Computed values

We ran DFT-PBEsol on neutral antisite Au on the Sn sublattice (next to 4 Au, 3 Sb and 3 Sn) in gold indium tin antimonide (Au₂InSn₂Sb) in R3m (24-atom cell) and found that its density of states within about 0.4 eV of the Fermi level is 0.387 states/eV per atom. We ran rVV10 on W substituting for In (site 1 of 2) in In3Te4 in R-3m (1 in 12) and found that its density of states within about 0.4 eV of the Fermi level is 0.494 states/eV per atom. When As substituting for O (next to 1 Ti and 2 V) in TiVO4 in I41md (1 in 24) is calculated with DFT-HSE06, the density of states within about 0.4 eV of the Fermi level is 0.006 states/eV per atom, the net spin moment of the cell is 9 μB and the largest spin moment on one atom is 1.587 μB. When TiV8Mo3 in P3m1 is calculated with r2SCAN+SOC, the density of states within about 0.4 eV of the Fermi level is 0.731 states/eV per atom. We ran DFT-PBEsol on Cl on the S site (6-fold site) in radium chromium sulfide (RaCrS₂) in P4/nmm (1 in 16) and found that its density of states within about 0.4 eV of the Fermi level is 0.277 states/eV per atom, its spin polarisation near the Fermi level is 47.02 %, its net spin moment of the cell is 32.48 μB and its largest spin moment on one atom is 3.470 μB. When the neutral Sc vacancy in Y-Sc compound Y₃Sc₂ in R3̄m (35-atom cell) is calculated with DFT-PBEsol, the density of states within about 0.4 eV of the Fermi level is 1.602 states/eV per atom. We ran DFT-PBEsol on Ba4IrRh3Sb4F4 in I-42m and found that its density of states within about 0.4 eV of the Fermi level is 0.491 states/eV per atom and its energy of mixing from BaRhSbF and BaIrSbF in the P4/nmm structure is -0.771 meV/atom. When Ge substituting for Ga (site 1 of 3) in Ca4MgGa3 in P4/mmm (1 in 12) is calculated with DFT (LDA), the density of states within about 0.4 eV of the Fermi level is 0.494 states/eV per atom. We ran DFT (LDA) on Pd4Ag2Hg in Immm and found that its density of states within about 0.4 eV of the Fermi level is 0.785 states/eV per atom. We ran DFT-HSE06 on the neutral B vacancy in titanium iridium boride (Ti₂Ir₆B) in Fm3̄m (36-atom cell) and found that its density of states within about 0.4 eV of the Fermi level is 0.252 states/eV per atom. We ran DFT-PBEsol on C on the P site in Ni₂PO₅ in Fddd (1 in 4) and found that its density of states within about 0.4 eV of the Fermi level is 0.428 states/eV per atom, its net spin moment of the cell is 0.003 μB and its largest spin moment on one atom is 1.127 μB. We ran r2SCAN+SOC on the neutral Pt vacancy (site 4 of 4) in calcium hafnium platinum phosphide (Ca₂HfPt₇P₃) in I4̄m2 (26-atom cell) and found that its density of states within about 0.4 eV of the Fermi level is 0.319 states/eV per atom. When Sb on the Al site in B2 ruthenium monoaluminide (25% Sb) is calculated with DFT (LDA), the density of states within about 0.4 eV of the Fermi level is 0.477 states/eV per atom. When the neutral Ba vacancy in Ba-Pt-Ga compound Ba₂Pt₅Ga₄ in Fmmm (33-atom cell) is calculated with r2SCAN+SOC, the density of states within about 0.4 eV of the Fermi level is 0.348 states/eV per atom. When SnTiS₂Se₂ in P1̄ is calculated with OFR2, the density of states within about 0.4 eV of the Fermi level is 0.233 states/eV per atom. We ran DFT-HSE06 on lanthanum platinum silicide (LaPtSi₂) in Cmcm and found that its density of states within about 0.4 eV of the Fermi level is 0.300 states/eV per atom, its shear modulus (Hill average) is 69.42 GPa, its Young's modulus (Hill average) is 176.4 GPa, its Poisson's ratio (Hill average) is 0.271, its longitudinal speed of sound in a polycrystal is 5.149 km/s and its transverse speed of sound in a polycrystal is 2.888 km/s. When a neutral Ni-on-Sb antisite in Zr3Ti3NiSb2 in P31m (27-atom cell) is calculated with optPBE-vdW, the density of states within about 0.4 eV of the Fermi level is 1.157 states/eV per atom. When neutral antisite Ru on the Zn sublattice in V-Ru-Zn compound VRu₂Zn in Fm3̄m (32-atom cell) is calculated with DFT-PBEsol, the density of states within about 0.4 eV of the Fermi level is 0.770 states/eV per atom, the spin polarisation near the Fermi level is -0.74 %, the net spin moment of the cell is 1.208 μB and the largest spin moment on one atom is 0.547 μB. We ran GFN1-xTB (tight binding) on GeSiC in Cm and found that its density of states within about 0.4 eV of the Fermi level is 0.103 states/eV per atom. We ran rev-vdW-DF2 on HfZr₂S₂Te₄ in Cm and found that its density of states within about 0.4 eV of the Fermi level is 0.296 states/eV per atom. We ran DFT-r2SCAN on the neutral Pd vacancy in Rh-Pt-Pd compound RhPt₃Pd₃ in R3̄ (28-atom cell) and found that its density of states within about 0.4 eV of the Fermi level is 1.496 states/eV per atom. When Ba3FeN3 in P63/m is calculated with DFT-HSE06, the density of states within about 0.4 eV of the Fermi level is 0.097 states/eV per atom and the largest spin moment on one atom is 1.834 μB. We ran DFT-PBEsol on Sn on the Pt site in L12 PtCu₃ (1 in 8) and found that its density of states within about 0.4 eV of the Fermi level is 0.313 states/eV per atom. When Y on the Sr site in Sr-Ca-Al compound Sr₂CaAl₉ in R3̄m (1 in 8) is calculated with rev-vdW-DF2, the density of states within about 0.4 eV of the Fermi level is 0.409 states/eV per atom.